Calculated properties

| compound | theory | reaction energy for loss of solid sulfur [eV per S atom] | first-step mass loss due to S release [%] |
|---|---|---|---|
| chalcopyrite CuGaS2 | r²SCAN+rVV10 | 1.26 | 20.3 |